DFT results

Hf0.5Zr0.5O2 with the monoclinic P21/c structure and dual cation substitution by Y (3.12%) and P (3.12%), stress-free, one quasi-random Hf15Zr15YPO64 cell; r2SCAN+rVV10; unit-cell angle β: 98.7 deg; cell volume normalized per cation site: 34.95 Å^3
monoclinic (P21/c) Hf0.25Zr0.75O2 with Si on 3.12% of the cation sites, stress-free, one quasi-random Zr24Hf7SiO64 cell; r2SCAN+rVV10; unit-cell angle β: 99.7 deg; cell volume normalized per cation site: 34.96 Å^3
monoclinic (P21/c) HfO2 with Ca on 3.12% of the cation sites, compensating vacancies on 1.56% of the O sites and uncompensated vacancies on 3.12% of the O sites, stress-free, one quasi-random Hf31CaO61 cell; r2SCAN+rVV10; unit-cell angle β: 99.1 deg; cell volume normalized per cation site: 34.27 Å^3